bare W(110) versus amorphous Si3N4 with 4.3 NH2 and 4.3 NH per nm², initial uptake of tetraisopropoxohafnium after the inhibitor bis(dimethylamino)dimethylsilane (100 Pa; a layer with a one-molecule gap in each cell wherever it stays), p_precursor = 10 Pa
functional: transition-state theory on optB88-vdW//r²SCAN+rVV10 (no better than guessing on published processes)
remark: r2SCAN+rVV10 missed its lab check on sticking probabilities; first steps on ideal surfaces, not a film's selectivity; one patch of a glass that a learned potential made; the slab has a lower form; this approach missed its lab check on selectivity; uptake on W(110) may be too high
log10 of the uptake rate on W(110) over that on Si3N4 (150 °C): 0.0
log10 of the uptake rate on W(110) over that on Si3N4 (250 °C): 0.0
log10 of the uptake rate on W(110) over that on Si3N4 (350 °C): 0.2